- the reaction CH3OH* → CH3O* + H* on Rh(111) precovered with 1.3 hfac per nm², 1.57 nm² cell, hfac: hexafluoroacetylacetonate: r²SCAN+rVV10//rev-vdW-DF2 (remark: the same calculation in rev-vdW-DF2 missed its lab check on clean surfaces' barriers; the barrier may be too high, as the path starts above the reactants' lowest state; any barrier to entering the layer is left out; the slab's lower magnetic state isn't used) transition-state energy relative to the gas-phase reactant 0.01 eV